Calculated properties

crystal & space group & case & theory & remark & shortest S-Ni distance [Å] & shortest S-Al distance [Å] & distance of S from the nearest ideal Ni site (a vacated one) [Å] & length of S's hop [Å] \\
\hline
cubic trinickel aluminide & #221 & sulfur diffusing interstitially, highest TS for 3D diffusion, S coordination: 5 Ni + 2 Al, off-lattice host Ni & DFT (r2SCAN) & run without spin, though r2SCAN would give the crystal moments & 1.92 & 2.45 & 0.95 & 1.87 \\